{"compound": "CSi7", "space_group": "P3m1", "system": "(11-20) surface, 7.3 Å film", "method": "DFT-PBEsol", "VBM depth below vacuum [eV]": 4.95}
{"compound": "RuNi", "system": "(110)-oriented film, roughly 9 Å in thickness, a {100} face of the cubic parent, outermost ruthenium substituted with iron", "method": "DFT-PBE", "mean nearest-neighbour (NN) spacing [Å]": 2.508, "height difference Δz between the highest and lowest atoms [Å]": 7.192, "shortest interatomic distance between a substituted site and the remainder of the film [Å]": 2.527}
{"compound": "rock-salt hafnium monocarbide", "method": "DFT-PBEsol", "remark": "doubtful", "average DOS within approximately ±0.4 eV of the Fermi level [states/eV per atom]": 0.141}
{"compound": "Zr2Si3Ge", "space_group": "C2", "method": "DFT-PBE", "a-axis lattice constant [Å]": 5.155, "cell parameter along the b axis [Å]": 8.763, "cell length c [Å]": 5.213, "calculated density [g/cm³]": 5.504, "mean nearest-neighbour (NN) spacing [Å]": 2.686, "lattice angle β of the conventional cell [degrees]": 119.6}